DFT results

According to DFT-r2SCAN, LaSe<sub>2</sub> (lanthanum diselenide) in Immm has a ΔE<sub>f</sub> of -1.97 eV/atom. According to DFT-HSE06, ZrPd<sub>3</sub> intermetallic in I4/mmm (remark: without LO-TO splitting) has a highest phonon wavenumber at q = 0 (without LO–TO splitting) of 183 cm⁻¹.